| compound | functional | result |
|---|---|---|
| P dopant occupying Si site 3 in plane 1 of an amorphous Co₀.₅₀Si₀.₅₀ contact to Si (4 Co and 2 Si nearest neighbors, sample 2) | r2SCAN (VASP, relaxed) | bulk-to-site segregation energy -0.617 eV; electron barrier height shift -0.083 eV; ΔV (doped − undoped) -0.245 Å³ |
| O on Os(0001) under +5% strain | r2SCAN (our DFT code, four layers) | O adsorption energy at 1/4 ML coverage -3.10 eV; adsorption energy E_ads of the O added between 1/4 and 1/2 ML -2.45 eV; change in surface work function upon adsorption of 1/4 ML -0.04 eV; wavenumber of the perpendicular mode of adsorbed O at 1/4 ML 453 cm^-1 |
| Cu Σ13(510) GB with substitutional O at both the large-volume site and the small-volume site | LDA (CP2K, unrelaxed, minimal basis) | GB resistance-area product (RA) 0.9842 fΩ m² |
| Σ17(410) boundary in Mo with O inserted in cavity 1 and S substituted for the small-volume Mo atom | r²SCAN | mean segregation energy ΔE_seg per point defect -2.14 eV; GB energy 0.495 J/m²; excess volume per unit area 0.757 Å; GB resistance-area product (RA) 1.042 fΩ m² |
| Ga for Si in plane 3 (site 1, with 4 Si as neighbours) at a contact of amorphous Zr0.50Si0.50 on Si, sample 3 | a tunnelling model on r2SCAN (VASP, relaxed, force limit: 0.01) | log₁₀(ρc in Ω·cm²) -9.19 |
| boron dopant replacing silicon at site 3 of atomic plane 3 (coordinated by 4 Si) at the interface between silicon and amorphous Zr₀.₅₀Si₀.₅₀, sample 1 | r2SCAN (VASP, relaxed, force limit: 0.01) | bulk-to-site segregation energy -0.174 eV; electron barrier height shift 0.490 eV; ΔV (doped − undoped) -12.3 Å³ |
| Ge hopping along Si¹⁺-O-Si²⁺ at a Si(110)/SiO2 interface, model A (across 10: Si-O-Si 139°) at +4.2% strain | PET-MAD (a learned potential) | reaction energy ΔE for the diffusion step 0.367 eV; diffusion barrier 1.55 eV |
| Σ17(410) grain boundary in Co with F at interstitial sites 1 and 3 | PET-OMATPES (a learned potential, grain ang: 16, relaxed ang: 12) | mean segregation energy ΔE_seg per point defect -2.50 eV; GB energy -1.72 J/m²; excess volume per unit area 1.03 Å |
| Ru (112̄3) GB with S_i (site 2) + V_Ru (loose site) | PET-MAD (a learned potential) | mean segregation energy ΔE_seg per point defect -2.08 eV; GB energy 0.519 J/m²; excess volume per unit area 0.634 Å |
| a Σ5(310) grain boundary in W with C in hole 1, in a 2-fold cell | PET-MAD (a learned potential) | mean segregation energy ΔE_seg per point defect -2.97 eV; GB energy 0.647 J/m²; excess volume per unit area 0.388 Å |
| C hopping along Si¹⁺-O-Si³⁺ at a Si(110)/SiO2 interface, model C (across 29: Si-O-Si 144°) at +3.2% strain | PET-MAD (a learned potential) | form. energy w.r.t. the atom in c-Si 2.75 eV; reaction energy ΔE for the diffusion step 0.557 eV |
| a Σ5(210) grain boundary in Cu with C in hole 1 | LDA (SIESTA, unrelaxed, basis: double-ζ polarised, transmission mesh ang: 130) | GB resistance-area product (RA) 0.5962 fΩ m² |
| palladium migration via Si³⁺–Si³⁺–O in Si(001)/SiO₂ interface model B (entry 1, d(Si–Si) = 2.26 Å, ∠Si–O–Si = 123°) at strain ε = +1.4% | HSE06 (CP2K, on relaxed structures) | reaction energy ΔE for the diffusion step 2.38 eV; diffusion barrier 2.38 eV |
| Si(0)-Si(III)-O hop of B at a rough interface between (001)-oriented silicon and SiO₂ (entry 61, 2.32 Å Si-Si bond, 171° Si-O-Si angle) | PET-MAD (a learned potential) | reaction energy ΔE for the diffusion step -0.593 eV; diffusion barrier 0.855 eV |
| B dopant occupying Si site 4 in plane 2 of an amorphous Ti₀.₅₀Si₀.₅₀ contact to Si (1 Ti and 4 Si nearest neighbors, sample 15) | r2SCAN (VASP, relaxed) | bulk-to-site segregation energy -0.251 eV; electron barrier height shift 0.213 eV; ΔV (doped − undoped) -12.2 Å³ |
| oxygen on Ru(0001), after 4 L of O2 at 400 K | PET-MAD (a learned potential) | differential E_ads(O) at final coverage -2.78 eV; mean ΔE_ads per adsorbed O atom -3.42 eV |
| Σ13(510) grain boundary in copper with sulfur segregated to interstitial site 1 | PET-MAD (a learned potential, grain ang: 16, relaxed ang: 12) | mean segregation energy ΔE_seg per point defect -0.561 eV; excess volume per unit area 0.662 Å |
| Co Σ11(113) GB + N (interstitial, site 1) | PET-OMATPES (a learned potential, grain ang: 20, relaxed ang: 14) | mean segregation energy ΔE_seg per point defect -0.174 eV; GB energy 0.298 J/m²; excess volume per unit area 0.434 Å |
| a Σ9(114) grain boundary in Ir with its roomy atom taken out and its tight atom taken out, in a 2-fold cell | LDA (SIESTA, unrelaxed, minimal basis) | GB resistance-area product (RA) 0.4319 fΩ m² |
| antimony dopant replacing silicon at site 1 of atomic plane 2 (coordinated by 4 Si) at the interface between silicon and amorphous Co₀.₅₀Si₀.₅₀, sample 2 | a tunnelling model on r2SCAN (VASP, relaxed) | log₁₀(ρc in Ω·cm²) -9.23 |
| Si diffusion via Si⁰-Si³⁺-O in SiO₂/Si(110) interface model D (entry 1, d(Si-Si) = 2.29 Å, ∠Si-O-Si = 115°) | PET-MAD (a learned potential) | reaction energy ΔE for the diffusion step -0.0293 eV; diffusion barrier 0.28 eV |
| B substituting for Ge in the film of an amorphous Ti₀.₃₃(Si,Ge)0.67 contact on Si₀.₅Ge₀.₅ (site 1, 1 Ti and 4 Ge neighbors, sample 2) | HSE06+SOC | bulk-to-site segregation energy -0.0727 eV; electron barrier height shift 0.117 eV |
| (101̄1) grain boundary in Ru with O at interstitial site 3, in a 2-fold supercell | PET-MAD (a learned potential) | mean segregation energy ΔE_seg per point defect -0.319 eV; GB energy 0.204 J/m²; excess volume per unit area 0.302 Å |
| antimony dopant replacing silicon at site 1 of atomic plane 4 (coordinated by 4 Si) at the interface between silicon and amorphous Ti₀.₅₀Si₀.₅₀, sample 11 | a tunnelling model on r2SCAN (VASP, relaxed) | log₁₀(ρc in Ω·cm²) -9.47 |